Simulation summary

Hf5CN4 in Immm, no. 71, neutral hafnium-site vacancy (V_Hf) (site 2 of 3), 30-atom supercell, elemental reference states by DFT (PBE) (remark: doubtful: it includes the strain energy of another functional's geometry) => energy of formation 3.58 eV